Computed values

| formula | symmetry | functional | remark | net moment [μB per atom] |
|---|---|---|---|---|
| orthorhombic copper manganese chromium oxide CuMnCrO₄ | Imma, orthorhombic | r²SCAN+U | - | 0.9 |
| tetragonal potassium silver copper selenide KAgCuSe₂ | I4̄m2, tetragonal | r²SCAN | - | 0.0 |
| CsInO2 | R-3m | r²SCAN+rVV10 | - | 0.0 |
| monoclinic rhodium vanadium oxide RhVO₄ | P2₁, monoclinic | r²SCAN | - | 0.0 |
| palmierite (K₂PbS₂O₈) | - | HSE06 | - | 0.0 |
| CaLa3C | Pm-3m | r²SCAN | - | 0.2 |
| trigonal cesium barium vanadium fluoride Cs₂Ba₂V₃F₁₂ | P3̄, trigonal | r²SCAN+rVV10 | - | 0.0 |
| rhombohedral FeKAsO₄ | R3̄, rhombohedral | r²SCAN+U | - | 0.0 |
| Ge3B4O8Te4 | P1 | GGA-PBE | - | 0.0 |
| RhSe2 | P-3m1 | r²SCAN | - | 0.0 |
| tetragonal lead vanadium technetium oxide Pb₂VTcO₆ | P4/nbm, tetragonal | r²SCAN+U | - | 0.0 |
| hexagonal actinium platinum silicide Ac₃Pt₅Si | P6̄2m, hexagonal | r²SCAN | - | 0.0 |
| KSc2F7 | Cmmm | r²SCAN | - | 0.0 |
| orthorhombic sodium chromium bromide Na₅CrBr₈ | Cmmm, orthorhombic | r²SCAN+rVV10 | the magnetic order is undecided | 0.2 |
| cubic Li-Mg-Sn compound Li₂MgSn | Fm3̄m, cubic | GGA-PBE | - | 0.0 |
| cubic Mn-Cu-Au-Al compound MnCuAuAl | F4̄3m, cubic | r²SCAN | - | 1.0 |